Within r2SCANh, Mg3Be7H20 [P21, #4] is found to have a cell volume per atom of 8 Å^3/atom.
Within DFT (PBEsol), praseodymium trihydride [Pnnm, #58] is found to have a cell volume per atom of 10 Å^3/atom.
Within r2SCAN meta-GGA, CaTaWC [C2/m, #12] is found to have a cell volume per atom of 21 Å^3/atom.
copper(II) tantalate [P21/c, #14] was studied in r2SCAN meta-GGA, where its cell volume per atom equals 11 Å^3/atom.
TaSn [Pnma, #62] was studied in r2SCAN meta-GGA, where its cell volume per atom equals 21 Å^3/atom.
OsSe6 [P21/c] was studied in r2SCAN+rVV10, where its cell volume per atom equals 24 Å^3/atom.
Ga2B3 [C2/m, #12] was studied in r2SCAN meta-GGA, where its cell volume per atom equals 13 Å^3/atom.
Within r2SCAN meta-GGA, MgRu [P63/mmc, #194] is found to have a cell volume per atom of 17 Å^3/atom.
ZnGeF4 [P21/c] was studied in r2SCAN meta-GGA, where its cell volume per atom equals 14 Å^3/atom.
Cr6Co3NiSi2C2 [Ima2, #46] was studied in r2SCAN meta-GGA, where its cell volume per atom equals 11 Å^3/atom.
ZrAu2AsP [Pm] was studied in r2SCAN+rVV10, where its cell volume per atom equals 19 Å^3/atom.
Within r2SCAN+rVV10, CoGeMo2Se6 [P21/c, #14] is found to have a cell volume per atom of 20 Å^3/atom.